{"formula": "vanadium pentoxide (V2O5)", "sg": "P1, no. 1", "xc": "r²SCAN+rVV10", "in-plane conduction-band effective mass [m₀]": 1.4, "electron DOS effective mass [m₀]": 4.5, "electron effective density of states (Nc) at 300 K [cm⁻³]": 2.4e+20, "energy difference between the first and second conduction bands [eV]": 0.35, "effective hole mass [m₀]": 4.5, "in-plane hole mass [m₀]": 3.7}
{"formula": "CaSbO2Cl", "sg": "Cmcm, no. 63", "xc": "r2SCAN meta-GGA", "atomic volume [Å³ per atom]": 17.2}
{"formula": "C30H22Br8Cd2N4O12", "sg": "P-1, no. 2", "xc": "r²SCAN+rVV10", "stiffness coefficient c24 [GPa]": 0.6, "stiffness coefficient c25 [GPa]": 1.1, "stiffness coefficient c26 [GPa]": -5.9, "stiffness coefficient c34 [GPa]": 3.3, "stiffness coefficient c35 [GPa]": -3.2, "stiffness coefficient c36 [GPa]": -0.5}
{"formula": "Ca2ScZrAs4", "sg": "P2/m, no. 10", "xc": "r2SCAN meta-GGA", "atomic volume [Å³ per atom]": 23.2}
{"formula": "LaMg3Ag2", "sg": "C2/m, no. 12", "xc": "r2SCAN meta-GGA", "CIELAB lightness L*": 85, "CIELAB a*": -1, "b* value": 5, "metric chroma C*ab": 5}
{"formula": "Ce(NH3)6(BH4)3", "sg": "P21212, no. 18", "xc": "r²SCAN+rVV10", "distance between the nearest nitrogen and hydrogen atoms [Å]": 1.02, "distance between the nearest hydrogen and boron atoms [Å]": 1.21, "distance between the nearest hydrogen and cerium atoms [Å]": 2.56}
{"formula": "Sr2YAgS4", "sg": "P2/m, no. 10", "xc": "r2SCAN meta-GGA", "electron effective mass along the b axis [m₀]": 0.33, "electron effective mass along [101] [m₀]": 0.38, "electron effective mass along [10−1] [m₀]": 7.8}
{"formula": "KNaBi2Cl8", "sg": "P2/m, no. 10", "xc": "r²SCAN+rVV10", "atomic volume [Å³ per atom]": 29.8}
{"formula": "SrCuScS3", "sg": "P21/m, no. 11", "xc": "r2SCAN meta-GGA", "linear pressure coefficient of Eg [meV/GPa]": -15.0, "theoretical band gap volume deformation potential [eV]": 0.96, "theoretical volume deformation potential of the minimum direct band gap [eV]": 0.35, "incompressibility K [GPa]": 64.1}
{"formula": "Pb2Bi2Se5", "sg": "P-3m1, no. 164", "xc": "r²SCAN+rVV10", "Pugh ratio (K/G)": 1.70, "longitudinal speed of sound [km/s]": 3.00, "transverse elastic wave velocity vt [km/s]": 1.73, "vm [km/s]": 1.92, "Debye temperature θD [K]": 186, "κ_min [W/(m K)]": 0.38}
{"formula": "SrGe2F6", "sg": "C2/c, no. 15", "xc": "r2SCAN meta-GGA", "stiffness coefficient c44 [GPa]": 9.9, "stiffness coefficient c55 [GPa]": 9.6, "stiffness coefficient c66 [GPa]": 22.8, "stiffness coefficient c15 [GPa]": 2.2, "stiffness coefficient c25 [GPa]": -3.5, "stiffness coefficient c35 [GPa]": 6.0}
{"formula": "NH4MnAs3S6", "sg": "R3, no. 146", "xc": "r2SCAN meta-GGA", "average QTAIM charge of N [e]": -1.15, "average QTAIM charge of H [e]": 0.49, "average QTAIM charge of Mn [e]": 1.28, "average QTAIM charge of As [e]": 0.83, "average QTAIM charge of S [e]": -0.76}
{"formula": "Ti8C4N3", "sg": "C2/m, no. 12", "xc": "r2SCAN meta-GGA", "formation enthalpy [eV/atom]": -1.38}
{"formula": "NdMgNi4", "sg": "F-43m, no. 216", "xc": "r2SCAN meta-GGA", "intraband plasma frequency [eV]": 3.38, "rms electron group velocity at EF [×10⁵ m/s]": 3.50, "product of electrical resistivity ρ and carrier mean free path λ [×10⁻¹⁶ Ω m²]": 16.0, "spin polarisation of the current [%]": -31}
{"formula": "C13H11Cl2N3O3", "sg": "P21, no. 4", "xc": "r²SCAN+rVV10", "average QTAIM charge of C [e]": 0.31, "average QTAIM charge of H [e]": 0.28, "average QTAIM charge of O [e]": -1.23, "average QTAIM charge of N [e]": -1.00, "average QTAIM charge of Cl [e]": -0.23}
{"formula": "CuGaSeS", "sg": "Cc, no. 9", "xc": "r2SCAN meta-GGA", "unsigned quadrupole coupling constant (QCC) of S [MHz]": 11.8, "highest ν_NQR(S) [MHz]": 6.70}